First-principles data

According to r2SCAN, an O atom (neighbours Ga at 1.90 Å (which has 4 O), Ga at 1.97 Å (5 O), In at 2.20 Å (5 O), In at 2.24 Å (6 O); 2.45 Å from the defect) at an O vacancy holding one H (charge +1; as H on metal; the missing O was bonded to 1 In and 2 Ga; nearest metals Ga at 1.7 Å, In at 2.0 Å, Ga at 2.6 Å, Ga at 3.3 Å and In at 3.4 Å) in amorphous In-Ga oxide (In:Ga = 1:2) (remark: not checked against measurements; a learned potential made the glass; without the cell's charged background, about 0.2 eV higher per unit of positive charge; with the core hole its sign may differ) has an initial-state O 1s core-level shift (CLS) from the mean O binding energy in the defect-free film of 0.88 eV and an O 1s BE shift (initial state only, same atom, defective minus pristine) of 0.49 eV. At the r2SCAN+rVV10 level, wurtzite ZnO with Be on 8.33% of the cation sites ((0001) film at -2% biaxial strain, one quasi-random Zn44Be4O48 cell, uniform polarization reversal through the layered hexagonal structure) shows a volume per cation at the transition state of 22.31 Å³, a c/a ratio at the transition state of 1.705 and a calculated energy band gap (at the transition state) of 1.53 eV. At the ωB97M-V/SMD//B3LYP-D4 level, Si–N bond cleavage in Si(NH2)(OH)2-NH2 (a silicon nitride cluster model) by OH⁻ with N(CH3)4⁺ in aqueous solution (reactants plus 3 explicit H2O, preformed etchant complex conc. 1 M, associative mechanism) (remark: this method missed its lab check; in ωB97M-V/SMD it lies below a neighboring minimum, so is no barrier from that side) shows a free energy of the third transition state (Si-N bond breaking with hydrogen transfer) with respect to the isolated reactants at 25 °C of 3.5 kJ/mol. According to r2SCAN with HSE06 band edges, a substitutional nickel impurity at the aluminum site (Ni_Al) in magnesium aluminium oxide spinel (remark: such peaks were too low in GaN; this method missed its lab check on levels) has a peak photon energy emitted if electron capture by the 0 charge state is radiative of 2.75 eV. At the HSE06 level, the N_O defect near the Al2O3-on-Al0.25Ga0.75N(0001) interface (Ga-face (0001) Al0.25Ga0.75N/amorphous Al2O3 interface 1, 0.7 Å on the a-Al2O3 side, bonded to 2 Al + 1 Ga) (remark: one site in one model; this method missed its lab check) shows a (0/-1) charge transition level above the VBM of amorphous Al2O3 of 2.73 eV and a trap depth below the conduction band of amorphous Al2O3, 0/-1 transition of 2.71 eV. According to HSE06 ΔSCF on r2SCAN geometries, an antimony substitutional paired with a tin substitutional (Sb_Ge–Sn_Ge) in diamond-cubic germanium in #227 (at the measured lattice, charge +1, atom: Sn with 3 Ge at 2.58 Å and 1 Sb at 2.76 Å, part of the defect) (remark: such values missed their lab check, which had only other elements; one k-point can split like atoms by about 0.3 eV) has a ΔEB(Sn 3d) relative to Sn_Ge (q = 0) of 0.44 eV. According to r2SCAN, Cu on Ta's site in amorphous TaB2 (mean over sites) (remark: not checked against measurements; a learned potential made the glass; some hops end in hardly any well; some hops differ from the host atom's; only 2 sites gave a value; sites were chosen for an easy hop of the host's atom) has a ΔQ relative to Ta self-diffusion (ΔEm − Eb, vacancy mechanism, Eb > 0 for attraction) of -1.95 eV. According to r2SCAN, an interstitial helium atom (He_i) in wolfram in #223 (other low-energy He position, CN = 4 (W), 1.61 Å to the nearest regular W lattice site) (remark: rough, from a coarse k-mesh) has a V_rel of 5.6 Å³. At the LDA level, Tb-doped antipolar orthorhombic Pbca HfO2 with 18.8% Tb on the cation sites and 4.69% charge-compensating O vacancies on the O sites (fully relaxed Hf26Tb6O61 supercell, one special quasi-random structure) (remark: not checked against measurements; a more distorted form of the stress-free antipolar phase is lower) shows a pseudocubic lattice parameter, shortest axis of 5.035 Å, a median of the three pseudocubic lattice parameters of 5.079 Å and a maximum pseudocubic lattice parameter of 5.203 Å. According to rev-vdW-DF2, the band of the Si-O stretch of OH bonded to Hf and Si (one mode per cell) at the reacting site after the step O-H* + HfCl4 → O-HfCl3* + HCl on amorphous SiO2 with a surface OH density of 4.1 nm⁻² (supercell cross-section 1.5 nm²) (remark: such values missed their lab check in r2SCAN+rVV10; one small patch, and a learned potential made the glass; the product may have lower forms) has a harmonic vibrational wavenumber ν̃ of 822 cm⁻¹. According to optB88-vdW on rev-vdW-DF2 geometries, an ordered monolayer of the aminosilane C14H16F17NSi (O-H* + R-SiMe2(NMe2) → O-SiMe2R* + HNMe2, R = 1H,1H,2H,2H-perfluorodecyl) on hydroxylated m-HfO2 (001) facet with 7.6 bridging OH groups per nm² (2.53 molecules/nm², 2 per cell) (remark: not checked against measurements) has a SAM formation energy per molecule vs the unfunctionalized surface and gas-phase precursor (negative if exothermic) of -1.86 eV. At the PBEsol level, the band of the antisymmetric deformation of CH3 bonded to Al and Ir (the lower in wavenumber of 2 such; one mode per cell) at the reacting site before the step Cl* + AlMe2* → AlMe2Cl (earlier: AlMe2Cl monomer dissociates at its bond to Cl) on pristine Ir(111) (supercell cross-section 1.0 nm²) (remark: such values missed their lab check in r2SCAN+rVV10) shows a harmonic vibrational wavenumber ν̃ of 1336 cm⁻¹. According to LDA, SnS-type PbSnTe2 monolayer, SnTe side up and PbTe side down (relaxed from a polar initial structure) (remark: not checked against measurements; it has no polar well) has a VBM relative to the vacuum level above of -4.433 eV and a conduction band edge Ec relative to the vacuum level on the upper side of -3.687 eV. According to r2SCAN, an O atom (bonded to 2 In and 1 Ga; 3.40 Å from the defect) at an O vacancy holding one H (charge +1; as H on metal; the missing O was bonded to 2 In, 1 Ga and 1 Zn; nearest metals Ga at 1.6 Å, Zn at 2.1 Å, In at 2.4 Å, In at 2.5 Å and Ga at 3.2 Å) in a-In–Ga–Zn–O with cation ratio In:Ga:Zn = 4:1:1 (remark: such values missed their lab check; a learned potential made the glass) has a ¹⁷O QCC (C_Q) of 5.67 MHz and an asymmetry parameter η of the electric field gradient tensor of 0.15. According to harmonic transition-state theory on RPBE//rev-vdW-DF2, the reaction Ni(CH2CHCH2)(Cp)* → Ni(CH2CCH2)(Cp)* + H* on Si-terminated NiSi2(111) precovered with 5.2 CH3 per nm² (cell cross-section 1.15 nm^2) (remark: DFT didn't follow the whole path; may be too fast, as any rise to the separated fragments isn't counted) has a log10 of the probability of reaction per impinging gas molecule at 300 °C, provided the layer does not block it of -34.1. According to r2SCAN+rVV10 with PBEsol's Born charges and ε∞, Ruddlesden-Popper Sr5Ti4O13 with Ti-site Zr substitution (x = 1/2 per formula unit) (stress-free, space group C2, the ideal Ruddlesden-Popper cell's axes a ≤ b, single domain at 0 K and fixed strain) (remark: this method missed its lab check; a very soft mode makes the permittivity uncertain along one axis; functionals disagree on whether it's polar) has a smallest principal component of the static permittivity tensor of 56.5, a middle eigenvalue of ε_static of 620 and a largest eigenvalue of the static dielectric tensor of 740. At the r2SCAN level, the 28 Zn atoms in a-In–Ga–Zn–O with cation ratio In:Ga:Zn = 2:1:2 (no defects, quench #6) (remark: not checked against measurements; a learned potential made the glass) shows a standard deviation of the initial-state Zn 1s core-level shift across atoms of 0.22 eV, a minimum minus mean Zn 1s binding energy in the initial-state approximation of -0.40 eV and a max. initial-state Zn 1s BE shift (vs. the mean of these Zn atoms) of 0.52 eV. At the PBEsol on HSE06 geometries level, a substitutional vanadium impurity at the silicon site paired with a silicon-site vacancy in 4H-carborundum (4H polytype, charge -2, spin 1/2, on the hexagonal site of Si and the quasi-cubic site of Si, about C1 symmetry, nucleus: Si with 4 C at 1.83 to 1.91 Å, 1.83 Å from the atom with the most spin, the lower in isotropic coupling's size of 2 such) (remark: the ground state is unsure; the isotropic part lacks core polarization) shows a ²⁹Si a_iso of 18.0 MHz and an axial spin-dipolar term b of the ²⁹Si A-tensor (A∥ = a_iso + 2b) of 0.22 MHz. According to PBEsol on rescaled RPBE geometries, He bound to a monovacancy in cobalt metal in #194 (ferromagnetic state) (remark: not checked against measurements) has a log₁₀ cv for 50% He trapping at 100 °C (cv in vacancies per host atom) of -33.9, a log₁₀ cv for 50% He trapping at 400 °C (cv in vacancies per host atom) of -18.7 and a log₁₀ cv for 50% He trapping at 800 °C (cv in vacancies per host atom) of -11.7. At the HSE06 on r2SCAN geometries level, an In atom (bonded to 5 O; to 6 O without the defect; 2.25 Å from the defect) at an O vacancy (charge +2; the missing O was bonded to 3 In; nearest metals In at 2.3 Å, In at 2.3 Å, In at 2.6 Å, In at 3.0 Å and In at 3.5 Å) in am-In2O3 (remark: such values missed their lab check, which had only other elements; a learned potential made the glass; includes a lasting rearrangement of the glass) shows a ¹¹⁵In nuclear quadrupole coupling constant (C_Q) of 330 MHz. According to r2SCAN molecular dynamics, one impact of a neutral 25 eV F atom on p(2×2)-reconstructed clean Si(100) with buckled dimers (target at 0 K, bombarded at normal incidence, line of incidence 1.79 Å from Si in the surface plane and 0.84 Å from Si 1.4 Å beneath it, depth zero at the highest host atom, negative on the vacuum side) (remark: one trajectory, not a mean) has a depth coordinate of the projectile at time 0.6 fs of -2.81 Å, a depth coordinate of the projectile at time 4.4 fs of -2.18 Å, a depth coordinate of the projectile at time 8.2 fs of -1.55 Å, a depth coordinate of the projectile at time 12 fs of -0.92 Å, a depth coordinate of the projectile at time 15.7 fs of -0.29 Å and a depth coordinate of the projectile at time 19.5 fs of 0.34 Å. At the optB88-vdW//rev-vdW-DF2 level, the splitting of surface-bound SiFI3 into surface-bound SiI3 and one fluorine adatom on the molybdenum/silicon-terminated (110) face of tetragonal MoSi2 (remark: the same calculation in rev-vdW-DF2 missed its lab check; the saddle has no imaginary mode on a rigid slab; it probably has a faster way to split; an earlier saddle may be higher) shows a forward activation barrier from the adsorbed reactant of 0.61 eV and an energy of the activated complex relative to the reactant in the gas phase of -2.52 eV. According to PBEsol + Landauer transport, tungsten incorporated on the nickel sublattice at the Σ5 (210) symmetric tilt grain boundary about [001] in CsCl-type NiAl (2.73 at/nm² of solute) (remark: the same calculation in r2SCAN missed its lab check on pure metals' clean boundaries; the solute changed the boundary's structure; may not be converged) has an increase in resistance-area product over the clean boundary of 0.424 fΩ m², a RA product of 1.21 fΩ m², a mean electron reflectivity of 55.3 % and a conductance per area from the Landauer formula of 0.4579 ×10¹⁵ S/m². According to r2SCAN+rVV10, the reaction N2H4 → NH2* + NH2* (dissociative adsorption) on pristine Nb(110) surface (periodic surface cell, 1.23 nm²) (remark: not checked against measurements) has an adsorption energy before reaction (negative if bound) of -1.72 eV and a product energy referenced to the separated reactants of -5.10 eV. At the r2SCAN+rVV10//rev-vdW-DF2 level, the reaction Rh(EtCp)* → Rh(cyclo[C(CHCH3)CHCHCHCH])* + H* on Rh(100) (remark: this method puts whole depositions too far uphill; an adsorbate's ring lies on the surface, and has nearly left its metal) shows a reaction energy relative to isolated adsorbed species, without coadsorbate interactions of -0.80 eV. According to ωB97M-V/SMD//B3LYP-D4, the silicon nitride wet-etch step in which two HF molecules cleave the Si-N bond of the model cluster SiF3-NHSiH3 in water (reactants plus 3 explicit H2O, preformed etchant complex conc. 1 M, associative mechanism) (remark: this method missed its lab check; rough, as its top isn't a saddle; ωB97M-V's Si-N barriers are far below those from measured etch rates) has a continuum solvation contribution to the Gibbs energy of activation at 25 °C of -41.9 kJ/mol, a thermal enthalpy component of the free energy barrier at 25 °C of 5.2 kJ/mol and a −TΔS‡ at 25 °C of -12.3 kJ/mol. According to r2SCAN with HSE06 band edges, an interstitial arsenic atom (As_i) in GaAl3P4 in #215 (chemically ordered alloy) (remark: a lower state may be missing; a further charge may be stable) has a q_min (lowest stable charge state) of -1 e. At the r2SCAN on r2SCAN+rVV10 geometries level, a Mo atom (bonded to 4 N) of intact adsorbed Mo(NtBu)2(NMe2)2 on a-Al2O3 (7.2 OH/nm²) (at a coverage of 0.45/nm²) (remark: one small patch, and a learned potential made the glass; the surface is metastable, as it has a lower form; at best metastable, as a reacted form is lower; a bond of the surface opens) shows an atoms-in-molecules (AIM) charge on Mo in the ground state of 2.18 e, a Q_Bader of Mo (final state, incl. core-hole charge) of 1.83 e and a core-hole-induced increase in the adsorbate's Bader electron count (overestimates CT) of 0.10. At the HSE06 level, an interstitial N2 molecule in amorphous In-Ga-Zn oxide (In:Ga:Zn = 3:1:2) (remark: a learned potential made the glass; not checked against measurements; a lower hop is often missed; one hop doesn't show how mobile it is) shows a std. dev. among sites neighboring voids of the lowest single-hop Ea for N2 migration (charge 0) of 0.86 eV. According to PBEsol, an isolated Co adatom on Mo(110) whose top layer contains Mg at a fraction of 1/4 (remark: not checked against measurements; functionals disagree on its spin; the added element's arrangement is assumed) has an Ed (hopping, easiest direction) of 1.333 eV. According to r2SCAN+rVV10, a slab model of the orthorhombic Pca21 ZrO2 (100) surface (free-standing, 6 cation layers) (polar axis along c, 1×2 cell, no passivation, 2 Zr replaced by Y with 1 vacant O site(s) per 51 Å² cell, dopants in the middle layers) (remark: not checked against measurements; the doped film is only metastable) has an average bond-vector change from doping in the 1-from-surface cation layer, both-face mean of 0.18 Å, an average bond-vector change from doping in the 2-from-surface cation layer, both-face mean of 0.22 Å and an average bond-vector change from doping in the 3-from-surface cation layer, both-face mean of 0.24 Å. At the HSE06 on r2SCAN geometries level, a Ga atom (bonded to 4 O; 3.36 Å from the defect) at an O vacancy holding two H (charge +2; as one H on metal and a hydroxyl; the missing O was bonded to 2 Ga and 1 Zn; nearest metals Ga at 1.7 Å, Ga at 1.9 Å, Zn at 2.3 Å, Zn at 2.7 Å and Ga at 3.4 Å) in amorphous GaZnO_x (Ga/Zn = 1/1) (remark: such values missed their lab check; a learned potential made the glass) shows a C_Q (e²qQ/h) of ⁷¹Ga of 24.6 MHz.